Simulation summary

## CF2 adsorbed on 4H-SiC(0001), with one H on each top Si atom, coverage 1.02 per nm², intact
ωB97M-V//r2SCAN+rVV10 results
remark: not checked against measurements; at best metastable, as a reacted form is lower in r2SCAN+rVV10
adsorption energy E_ads (negative = exothermic): -0.13 eV

## the gas-phase ion-pair formation e⁻ + IrS3 → IrS2⁺ (rearranged) + S⁻ + e⁻
PBE0-D3(BJ)//ωB97X-D3(BJ) results
remark: not checked against measurements; a ground state's spin is unsure
thermochemical onset at 0 K: 10.70 eV

## a shorted capacitor of tetragonal (P4mm) PbZr0.5Ti0.5O3 (001) between Cu(001) electrodes, 17 cation planes thick, ending in (Zr,Ti)O2, ordered alloy, fcc Cu strained to fit the film, abrupt single-domain model, planes counted from the interface that the polarization points away from
r2SCAN+rVV10 results
remark: not checked against measurements
out-of-plane polar displacement of cations relative to anions in cation layer 13: 0.33 Å
out-of-plane polar displacement of cations relative to anions in cation layer 14: 0.43 Å
out-of-plane polar displacement of cations relative to anions in cation layer 15: 0.33 Å
out-of-plane polar displacement of cations relative to anions in cation layer 16: 0.39 Å
out-of-plane polar displacement of cations relative to anions in cation layer 17: 0.34 Å

## charge-compensated Y/Si co-doped polar orthorhombic HfO2 (Pca2_1) with Y on 12.5% and Si on 6.25% of cation sites and vacancies on 3.12% of O sites, zero pressure, single Hf26Y4Si2O62 SQS realization, uniform (no nucleation or domain walls) switching via Pbcm with through-plane O displacement past the cations
r2SCAN results
remark: the same calculation in r2SCAN+rVV10 missed its lab check; the polar phase is strongly distorted; real films switch at far lower fields
intrinsic Ec from the steepest slope of the path (forward): 19.4 MV/cm
intrinsic coercive field for backward switching, from the steepest slope of the energy path: 31.3 MV/cm

## a-InGaZnO4 at a low density of 5.53 g/cm³, O atom (bonded to 1 In, 1 Ga and 1 Zn; 3.86 Å from the defect) at an O vacancy (charge +2; the missing O was bonded to 1 In, 1 Ga and 1 Zn; nearest metals Zn at 2.4 Å, In at 2.5 Å, Ga at 2.7 Å, Zn at 3.0 Å and In at 3.2 Å)
r2SCAN results
remark: not checked against measurements; a learned potential made the glass; without the cell's charged background, about 0.2 eV higher per unit of positive charge; with the core hole its sign may differ
O 1s BE shift (initial state only) vs. mean O BE of the defect-free film: -0.22 eV
O 1s binding energy shift in the initial-state approximation, relative to the same atom without the defect: -0.21 eV

## Cu2O(100) with 5.6 bridging OH/nm² (model of native copper oxide), reaction [C6H6N]* + HfCl4 → Cl* + [C6H6N]HfCl3 at a full inhibitor layer of aniline (bound by aniline + OH* → C6H6N* + H2O; 4.2 per nm²), A = 1.43 nm², P = 10 Pa
transition-state theory on rev-vdW-DF2//r2SCAN+rVV10 results
remark: not checked against measurements; from a constrained structure, not a true saddle; in the adsorbed product the ligand only bridges to the surface; with estimated vibrations
log10 of the backward rate constant (s⁻¹) at 250 °C: 7.7

## loss of the cyclic CH2CHCHCHCHCH ligand from adsorbed Ir(cyclo-CH2CHCHCHCHCH) to the Ir(211) surface, leaving Ir*
rev-vdW-DF2 results
remark: this method puts whole depositions too far uphill
reaction energy at infinite separation of the adsorbed species: -0.04 eV

## Si_Hf in the TaN(001)/a-HfO2/TaN(001) stack, interface 1, 2.4 Å from the electrode's outermost plane, site bonded to 1 N and 6 O, 8.0×10¹³ /cm²
r2SCAN results
remark: one site in one model; includes a wider rearrangement of the stack; only its sign was checked against measurements
Δφbn (positive if EWF rises): -0.05 eV

## the gas-phase reaction Cu(nacnac)(thf) → Cu(nacnac) + THF, nacnac: N,N'-dimethyl-2,4-pentanediiminato, thf: tetrahydrofuran
ωB97M(2)//PBE0-D3(BJ) results
remark: this method missed its lab check
bond dissociation energy at 298 K (as an enthalpy): 47.8 kJ mol⁻¹

## an adatom of H on free-standing monolayer 2H-WS2
rev-vdW-DF2 results
remark: not checked against measurements
formation energy for charge state q = 0, with H2 gas as the source: 1.88 eV

## free-standing (100) slab of tetragonal (P42/nmc) HfO2 with 8 cation layers, Miller indices referred to a 3.6 × 3.6 × 5.2 Å cell, under -3% biaxial strain, clean surfaces
PBEsol on r2SCAN+rVV10 geometries results
remark: not checked against measurements
ΔE_bulk of the parent crystal at the same strain vs. the strain-free m-phase (P21/c): 196.1 meV per cation

## a free-standing (110) film of 5 cation layers cut from α-PbO2-type (Pbcn) TiO2, indexed on a 4.5 × 5.5 × 4.9 Å cell, bare
r2SCAN+rVV10 results
remark: not checked against measurements
eff. coordination no., cation layer 1 from the surface, avg. of both faces: 5.1
eff. coordination no., cation layer 2 from the surface, avg. of both faces: 5.7
eff. coordination no., cation layer 3 from the surface, avg. of both faces: 5.7

## the reaction CH3CHC(O)CHCHCHC* → CH2CHC(O)CHCHCHC* + H* on Rh(111)
RPBE//rev-vdW-DF2 results
remark: not checked against measurements
reaction energy at infinite separation of the adsorbed species: 0.07 eV

## (110)-oriented rock-salt SrO/BaO superlattice, 2 and 2 cation planes in turn, stress-free, space group Pmmn, pseudocubic axes a ≤ b, single domain at 0 K and fixed strain
LDA results
remark: not checked against measurements
mean out-of-plane relative permittivity over a field sweep of ±1 MV cm⁻¹: 32.2
out-of-plane polarisation induced by a field of 1 MV/cm: 2.76 μC cm⁻²
stored energy density at an out-of-plane field of 1 MV/cm: 1.38 J/cm³

## L12 Al3Li(111) with 8.1 O atoms per nm², deposited at random and annealed, configurational average (2 samples), supercell area A = 111 Å²
r2SCAN results
d_Al-O (mean, added atom–substrate bonds): 1.79 Å
d_Li-O (mean, added atom–substrate bonds): 1.92 Å

## reaction Ni(Cp)* → Ni* + (Cp)* on Al/Ni-terminated NiAl(110)
r2SCAN+rVV10//rev-vdW-DF2 results
remark: this method puts whole depositions too far uphill
reaction energy at infinite separation of the adsorbed species: 1.48 eV